Calculated properties

α-cristobalite SiO2(101) with 4.9 single silanols per nm², band of the bend of CH bonded to two C and Hf (mixed with the C-C stretch of CH bonded to two C and Hf; the 4th highest in wavenumber of 6 such; 4 modes per cell) at the reacting site after the step O-H* + HfCp2Me2 → O-Hf(C5H5)2Me* + CH4, 1.6 nm² cell / rev-vdW-DF2 (remark: not checked against measurements; the product may have lower forms) / infrared band strength per cell for out-of-plane polarisation: 370 km/mol
Si(100)-(2×1), with one H on each dimer atom, band of the wag of BH2 bonded to B (mixed with the wag of H bonded to two B; torsion of BH2 bonded to B; one mode per cell) at the reacting site after the step Si-H* + B2H6 → Si-B2H5* + H2, 1.2 nm² cell / GGA-PBEsol (remark: not checked against measurements; the product may have lower forms; rough, from few k-points) / in-plane infrared intensity Ix + Iy per cell: 5.9 km/mol
β-Si3N4(0001) with 6.0 NH2 and 6.0 NH per nm², band of the symmetric Si-N stretch of NH bonded to two Si (mixed with the rock of CH3 bonded to Si; symmetric Si-C stretch of CH3 bonded to Si; one mode per cell) at the reacting site after the step N-H* + SiMe3Cl → N-SiMe2Cl* + CH4, 1.5 nm² cell / r2SCAN+rVV10 (remark: not checked against measurements; the product may have lower forms; less sure, as it couples to atoms that were held) / infrared band strength per cell for out-of-plane polarisation: 5.1 km/mol
a-InGaZnO4 (6.9 OH/nm²), band of the bend of OH bonded to Ga and In (the higher in wavenumber of 2 such; one mode per cell) at the reacting site after the step O-ZrCl3* + H2O → O-ZrCl2(OH)* + HCl (earlier: ZrCl4 binds at O-H and loses Cl as HCl), simulation cell of 1.2 nm² / GGA-PBEsol (remark: not checked against measurements; one small patch, and a learned potential made the glass; other bonds also changed, which the equation doesn't show; the product may have lower forms; rough, from few k-points) / in-plane infrared intensity Ix + Iy per cell: 93 km/mol